Calculated properties

We ran Boltzmann equation in r2SCAN+rVV10, with Te's mass set to 79 on Rb3 Re4 Te10 Tl1 (R3, No. 146) (temperature: 300, mass of: Te, mass: 79.0) and found that its wave-like tunneling fraction of the lattice thermal conductivity at 300 K from the Boltzmann transport equation in r2SCAN with the mass of one element altered is 65.00 %, its four-phonon contribution to the total scattering rate of heat-carrying phonons at 300 K with one element's mass modified (BTE, r2SCAN) is 22.0 %, its Λ$_{50}$ at 300 K (phonon BTE, r2SCAN, mass of one element changed) is 20.5 nm, its κ$_{ph}$,a (300 K, r2SCAN BTE, modified mass for one atomic species) is 0.21 W/mK, its phonon thermal conductivity along the b axis at T = 300 K from r²SCAN Boltzmann transport calculations with the mass of one atomic species modified is 0.21 W/mK and its c-axis lattice thermal conductivity at 300 K from the Boltzmann transport equation in r2SCAN with the atomic mass of one element altered is 0.20 W/mK.
When O8 Pd6 Th1 (Fm$\bar{3}$m, No. 225) (temperature: 300, mass of: Th, mass: 140.1) is calculated with Boltzmann equation in r2SCAN, with Th's mass set to 140.1, the wave-like tunneling fraction of the lattice thermal conductivity at 300 K from the Boltzmann transport equation in r2SCAN with the mass of one element altered is 0.94 %, the four-phonon contribution to the total scattering rate of heat-carrying phonons at 300 K with one element's mass modified (BTE, r2SCAN) is 5.0 %, the Λ$_{50}$ at 300 K (phonon BTE, r2SCAN, mass of one element changed) is 187.3 nm, the κ$_{ph}$,a (300 K, r2SCAN BTE, modified mass for one atomic species) is 37.16 W/mK, the phonon thermal conductivity along the b axis at T = 300 K from r²SCAN Boltzmann transport calculations with the mass of one atomic species modified is 37.16 W/mK and the c-axis lattice thermal conductivity at 300 K from the Boltzmann transport equation in r2SCAN with the atomic mass of one element altered is 37.16 W/mK.
When Ce1 Li2 P2 (P$\bar{3}$m1, No. 164) (temperature: 300, grain: 50, mass of: Ce, mass: 232.0) is calculated with Boltzmann equation in r2SCAN+rVV10, with Ce's mass set to 232, the wave-like tunneling fraction of the lattice thermal conductivity at 300 K from the Boltzmann transport equation in r2SCAN with the mass of one element altered is 0.98 %, the four-phonon contribution to the total scattering rate of heat-carrying phonons at 300 K with one element's mass modified (BTE, r2SCAN) is 4.6 %, the Λ$_{50}$ at 300 K (phonon BTE, r2SCAN, mass of one element changed) is 91.3 nm, the κ$_{ph}$,a (300 K, r2SCAN BTE, modified mass for one atomic species) is 10.75 W/mK, the phonon thermal conductivity along the b axis at T = 300 K from r²SCAN Boltzmann transport calculations with the mass of one atomic species modified is 10.75 W/mK and the c-axis lattice thermal conductivity at 300 K from the Boltzmann transport equation in r2SCAN with the atomic mass of one element altered is 6.20 W/mK.
We ran Boltzmann equation in r2SCAN+rVV10, with Hg's mass set to 112.4 on ordered Hg$_{0.5}$Cd$_{0.5}$Te (I$\bar{4}$2d, No. 122) (temperature: 300, mass of: Hg, mass: 112.4) and found that its wave-like tunneling fraction of the lattice thermal conductivity at 300 K from the Boltzmann transport equation in r2SCAN with the mass of one element altered is 13.00 %, its four-phonon contribution to the total scattering rate of heat-carrying phonons at 300 K with one element's mass modified (BTE, r2SCAN) is 42.0 %, its Λ$_{50}$ at 300 K (phonon BTE, r2SCAN, mass of one element changed) is 14.8 nm, its κ$_{ph}$,a (300 K, r2SCAN BTE, modified mass for one atomic species) is 0.97 W/mK, its phonon thermal conductivity along the b axis at T = 300 K from r²SCAN Boltzmann transport calculations with the mass of one atomic species modified is 0.97 W/mK and its c-axis lattice thermal conductivity at 300 K from the Boltzmann transport equation in r2SCAN with the atomic mass of one element altered is 1.03 W/mK.